Simulation summary

| Compound | Space group | Case | Method | Remark | Result |
|---|---|---|---|---|---|
| pristine Mo(110) | - | band of the bend of CH bonded to two C and Mo (the lower in wavenumber of 2 such; one mode per cell) at the reacting site before the step C5H5* + H* → CpH (earlier: CpH dissociates at a bond to H), 1.1 nm² cell | rev-vdW-DF2 | such values missed their lab check in r2SCAN+rVV10 | harmonic wavenumber 662 cm-1 |
| hydroxylated monoclinic HfO2(-111), with 2.3 terminal OH and 2.3 bridging OH per nm² | - | band of the torsion of OH bonded to Hf (one mode per cell) at the reacting site before the step O-H* + O-MoO2Cl* → (O)2MoO2* + HCl (earlier: MoO2Cl2 binds at O-H and loses Cl as HCl), 1.3 nm² cell | r²SCAN+rVV10 | such values missed their lab check in r2SCAN+rVV10; other bonds also changed, which the equation doesn't show | harmonic wavenumber 521 cm-1; harmonic wavenumber with D in place of H 387 cm-1 |
| α-cristobalite SiO2(101) with 4.9 single silanols per nm² | - | band of the antisymmetric Mo-Cl stretch of Cl bonded to Mo (one mode per cell) at the reacting site after the step O-MoCl4* + N2H4 → O-MoCl3(NHNH2)* + HCl (earlier: MoCl5 binds at O-H and loses Cl as HCl), 1.6 nm² cell | rev-vdW-DF2 | such values missed their lab check in r2SCAN+rVV10; the product may have lower forms | harmonic wavenumber 418 cm-1 |
| amorphous InGaZnO4 surface model (OH coverage = 6.9 nm⁻²) | - | loss peak (mostly the O-H stretch of OH bonded to two Zn) in the infrared difference spectrum (after less before, reacting groups only, field normal to the surface, 20 cm-1 line width) of the step O-H* + MoO2Cl2 → O-MoO2Cl* + HCl, 1.2 nm² cell | r²SCAN+rVV10 | such values missed their lab check in r2SCAN+rVV10; one small patch, and a learned potential made the glass; the product may have lower forms | harmonic wavenumber 3766 cm-1 |
| AlN(10-10), with one NH2 on each top Al and one H on each top N | - | band of the bend of NH bonded to three Al (the 4th highest in wavenumber of 4 such; 2 modes per cell) at the reacting site before the step N-H* + N-Hf(NH2)3* → (N)2Hf(NH2)2* + NH3 (earlier: HfCl4 binds at N-H and loses Cl as HCl, then NH3 replaces the grafted group's Cl with NH2, releasing HCl (three times)), 0.9 nm² cell | PBEsol | another conformer than in r2SCAN+rVV10 | harmonic wavenumber (intensity-weighted mean) 866 cm-1 |
| clean 2×1-reconstructed Si0.75Ge0.25(001) surface | - | band of the wag of AsH2 bonded to Si (one mode per cell) at the reacting site after the step AsH3(g) → AsH2* + H* (at the two atoms of one dimer (bare Si and bare Si)), 2.4 nm² cell | rev-vdW-DF2 | the product may have lower forms | harmonic wavenumber 573 cm-1 |
| 4H-SiC | P63mc | interstitial C next to interstitial O, 4H polytype, charge -1, Cs symmetry, local vibrational mode: the 5th highest of 5 found about its light atoms, in a phonon gap | r2SCAN | its lab check passed, but had no case like this | harmonic wavenumber 676 cm-1; harmonic wavenumber (¹³C in place of ¹²C at the defect's C) 672 cm-1; harmonic wavenumber (¹⁸O in place of ¹⁶O at the defect's O) 673 cm-1 |
| wurtzite GaN | P63mc | P on N's site next to S on N's site, charge +1, C1 symmetry, local vibrational mode: the 3rd highest of 3, mainly a stretch of Ga-P, in a phonon gap | HSE06 at r²SCAN's lattice | its lab check passed, but had no case like this | harmonic wavenumber 473 cm-1 |
| pristine Ir(111) | - | band of the up-and-down vibration of H bonded to three Ir (one mode per cell) at the reacting site after the step Me* → CH2* + H* (earlier: Me is adsorbed alone), 1.0 nm² cell | r²SCAN+rVV10 | such values missed their lab check in r2SCAN+rVV10; other bonds also changed, which the equation doesn't show; the product may have lower forms | harmonic wavenumber 1214 cm-1; harmonic wavenumber with D in place of H 860 cm-1 |
| amorphous Si3N4 with 4.3 NH2 and 4.3 NH per nm² | - | band of the antisymmetric C-H stretch of CH3 bonded to N (the 3rd highest in wavenumber of 3 such; 3 modes per cell) at the reacting site after the step N-H* + Hf(NMe2)4 → N-Hf(NMe2)3* + HNMe2, 1.2 nm² cell | r²SCAN+rVV10 | such values missed their lab check in r2SCAN+rVV10; one small patch, and a learned potential made the glass; the product may have lower forms | harmonic wavenumber (intensity-weighted mean) 2942 cm-1; anharmonic wavenumber (Morse estimate) 2813 cm-1; harmonic wavenumber with D in place of H 2177 cm-1 |
| hexagonal La2O3 | P-3m1 | Al on La's site next to Y on La's site, charge 0, C1 but nearly Cs symmetry, local vibrational mode: the highest of 4, mainly a stretch of O-Al | PBEsol at r²SCAN's lattice | its lab check passed, but had no case like this | harmonic wavenumber 669 cm-1 |
| GaSb | - | Si_Sb-H_i associate, charge 0, C3v symmetry, local vibrational mode: the highest of 4, mainly a stretch of Si-H | RPBE at r²SCAN's lattice | rough, as the stretch pulls hard on its neighbours | harmonic wavenumber (64-site cell, one k-point) 1895 cm-1 |
| C | Fd-3m | interstitial C, charge -1, D2 but nearly D2d symmetry, local vibrational mode: the highest of 2, mainly a stretch of C-C | HSE06 at r²SCAN's lattice | - | harmonic wavenumber 1944 cm-1 |
| clean, 2×1-reconstructed (001) face of silicon | - | band of the Ge-C stretch of CH3 bonded to Ge (mixed with the twist of GeH2 bonded to C and Si; 2 modes per cell) at the reacting site after the step GeH3CH3(g) → GeH2CH3* + H* (at the two atoms of one dimer (bare Si and bare Si)), 2.4 nm² cell | r²SCAN+rVV10 | the product may have lower forms | harmonic wavenumber (intensity-weighted mean) 589 cm-1; harmonic wavenumber with D in place of H 491 cm-1 |
| hydroxyl-terminated α-Al2O3(0001) (15.3 μ-OH/nm²) | - | band of the O-H stretch of hydrogen-bonded OH bonded to two Al (one mode per cell) at the reacting site after the step O-H* + HfCl4 → O-HfCl3* + HCl, 1.4 nm² cell | PBEsol | such values missed their lab check in r2SCAN+rVV10; the product may have lower forms | harmonic wavenumber 3522 cm-1 |
| cubic Y2O3 | - | Ge_Y-Si_Y associate, charge +2, C1 symmetry, local vibrational mode: the 3rd highest of 4 found about its light atoms | r2SCAN | its lab check passed, but had no case like this | harmonic wavenumber 763 cm-1; harmonic wavenumber (³⁰Si in place of ²⁸Si at the defect's Si) 752 cm-1; harmonic wavenumber (¹⁸O in place of ¹⁶O at an O 1.69 Å from the defect's Si) 747 cm-1 |